formula, symmetry, system, measured, functional, result
orthorhombic Mo2N5Y, #63, -, -, r2SCAN meta-GGA, ρ_calc 6.75 g/cm^3; cohesive energy of the solid 5.83 eV atom⁻¹; DOS at the Fermi level 0.015 per eV per atom
ScGaO2, C2/m, -, -, r2SCAN meta-GGA, ρ_calc 4.69 g/cm^3; ΔE vs. competing phases 86 meV/atom; cohesive energy of the solid 5.90 eV atom⁻¹; DOS at the Fermi level 0.04 per eV per atom
Zn3TeO6, C2, -, -, r2SCAN meta-GGA, ρ_calc 6.05 g/cm^3; cohesive energy of the solid 3.81 eV atom⁻¹
monoclinic FSiSn, #13, -, -, r2SCAN+rVV10, ρ_calc 4.43 g/cm^3; ΔE vs. competing phases 89 meV/atom; cohesive energy of the solid 4.38 eV atom⁻¹; DOS at the Fermi level 0.14 per eV per atom
monoclinic CO6Si2, #15, -, -, r2SCAN+rVV10, ρ_calc 2.46 g/cm^3; ΔE vs. competing phases 35 meV/atom; cohesive energy of the solid 6.29 eV atom⁻¹
orthorhombic As3Au5Ge2, #62, -, -, r2SCAN+rVV10, ρ_calc 11.10 g/cm^3; ΔE vs. competing phases 190 meV/atom; cohesive energy of the solid 3.52 eV atom⁻¹; DOS at the Fermi level 0.24 per eV per atom
MgMn2O4, I41/amd, -, -, r2SCAN+U, ρ_calc 4.30 g/cm^3; ΔE vs. competing phases -5 meV/atom
cubic AuIn2Li, #225, -, -, r2SCAN+rVV10, ρ_calc 9.42 g/cm^3; ΔE vs. competing phases 76 meV/atom; cohesive energy of the solid 2.99 eV atom⁻¹; DOS at the Fermi level 0.25 per eV per atom
CaSnO3, R-3, -, "CaSnO3 (perovskite type, Pnma): density = 5.572 g/cm³ (X-ray cell volume)", r2SCAN meta-GGA, ρ_calc 5.14 g/cm^3; ΔE vs. competing phases 13 meV/atom; cohesive energy of the solid 5.26 eV atom⁻¹
trigonal Ge3N3Y, #162, -, -, r2SCAN meta-GGA, ρ_calc 5.12 g/cm^3; ΔE vs. competing phases 350 meV/atom; cohesive energy of the solid 4.60 eV atom⁻¹
Fe5CoSn2, Amm2, -, -, r2SCAN meta-GGA, ρ_calc 8.48 g/cm^3; ΔE vs. competing phases 129 meV/atom; cohesive energy of the solid 4.26 eV atom⁻¹; DOS at the Fermi level 0.40 per eV per atom
tetragonal Ca11La3O14Sm2, #123, -, -, r2SCAN0, ρ_calc 4.90 g/cm^3; ΔE vs. competing phases 40 meV/atom
tetragonal BaLaO6V2, #123, -, -, r2SCAN meta-GGA, ρ_calc 6.56 g/cm^3; ΔE vs. competing phases 6 meV/atom; cohesive energy of the solid 6.39 eV atom⁻¹; DOS at the Fermi level 0.31 per eV per atom
monoclinic AgBiO2, #11, -, -, optB86b-vdW, ρ_calc 8.11 g/cm^3; ΔE vs. competing phases 18 meV/atom
orthorhombic Al3FeRb2, #51, -, -, r2SCAN meta-GGA, ρ_calc 2.43 g/cm^3; ΔE vs. competing phases 134 meV/atom; cohesive energy of the solid 2.84 eV atom⁻¹; DOS at the Fermi level 0.48 per eV per atom
monoclinic Cu2NiO4, #15, -, -, r2SCAN+U, ρ_calc 6.11 g/cm^3; ΔE vs. competing phases 143 meV/atom
AuHfTiO5, Cmmm, -, -, r2SCAN+U, ρ_calc 8.16 g/cm^3; ΔE vs. competing phases 67 meV/atom
NiW2O7, P21, -, -, r2SCAN+U+rVV10, ρ_calc 8.09 g/cm^3; ΔE vs. competing phases 101 meV/atom
tetragonal GaV, #123, non-spin-polarized, -, r2SCAN meta-GGA, ρ_calc 7.30 g/cm^3; cohesive energy of the solid 4.01 eV atom⁻¹; DOS at the Fermi level 0.685 per eV per atom
tetragonal Mo2O4Sr, #141, -, -, r2SCAN+U, ρ_calc 5.64 g/cm^3
orthorhombic CaCs3InSn3, #62, -, -, r2SCAN meta-GGA, ρ_calc 3.80 g/cm^3; ΔE vs. competing phases 80 meV/atom; cohesive energy of the solid 2.42 eV atom⁻¹
tetragonal FeSiZr, #129, -, -, r2SCAN meta-GGA, ρ_calc 6.20 g/cm^3; ΔE vs. competing phases 5 meV/atom; cohesive energy of the solid 5.71 eV atom⁻¹; DOS at the Fermi level 0.47 per eV per atom
orthorhombic CrSbSe3 (chromium antimony triselenide), #62, -, -, r2SCAN+rVV10, ρ_calc 5.81 g/cm^3; ΔE vs. competing phases -24 meV/atom; cohesive energy of the solid 3.52 eV atom⁻¹
rhombohedral RbPbCl3 (rubidium lead trichloride), #160, -, -, r2SCAN+rVV10, ρ_calc 3.71 g/cm^3; ΔE vs. competing phases 85 meV/atom; cohesive energy of the solid 3.31 eV atom⁻¹